r2SCAN predicts that Be on C's site next to Sn on C's site in C (space group Fd-3m) has a lowest energy found at a separation of 2.52 Å relative to the nearest-neighbor pair (charge state -2) of -1.76 eV, a lowest energy found at a separation of 2.95 Å relative to the nearest-neighbor pair (charge state -2) of -1.71 eV and a lowest energy found at a separation of 3.56 Å relative to the nearest-neighbor pair (charge state -2) of -1.27 eV.
r²SCAN+rVV10 gives BaCuGa (space group P-1) an E_exf of 35.7 meV/Å^2, an E_exf of 112 meV atom⁻¹, a N(EF) of the monolayer of 0.74 per eV per atom, a work function W of the 2D sheet of 2.29 eV and an out-of-plane distance between a layer's outermost nuclei of 5.23 angstrom.